gas-phase reaction Sb(OtBu)3 → Sb(OtBu)2 + OtBu
functional: r2SCAN-D4//PBE0-D3(BJ)
remark: not checked against measurements
bond dissociation enthalpy, ΔH_298: 303.5 kJ/mol

a-InGaZnO₄ model prepared by cooling at 3 K/ps, O atom (of a hydroxyl; neighbours Zn at 2.07 Å (which has 4 O), In at 2.22 Å (6 O), In at 2.29 Å (6 O); H at 0.975 Å; 0.97 Å from the defect) at interstitial H (charge -1; as a hydroxyl; nearest metals Zn at 2.3 Å, Zn at 2.5 Å, In at 2.6 Å, In at 2.6 Å and Ga at 3.0 Å)
functional: DFT (r2SCAN)
remark: such values missed their lab check; a learned potential made the glass; it may ionize in a larger cell; metals trap two of the electrons, and in HSE06 such forms are almost never as stable as charge +1
¹⁷O quadrupolar coupling constant C_Q: -5.55 MHz
quadrupole asymmetry parameter η: 0.35

additional Sr atom in carbon-doped oxide (SiCOH) with one methyl per Si atom, averaged over cells with only the lowest-energy site of each counted
functional: HSE06 on r2SCAN geometries
remark: not checked against measurements; the glass is a bond-switching model
ε(0/2+) − E_v: 4.12 eV

reaction Al(acac)(CH3)2* → Al(CH3)2* + acac* on Ru(0001), acac: acetylacetonate
functional: r2SCAN+rVV10//rev-vdW-DF2
remark: the same calculation in rev-vdW-DF2 missed its lab check; only an estimate, as no saddle converged; further bonds break past the saddle
apparent activation barrier, referenced to the gas-phase reactant: -1.58 eV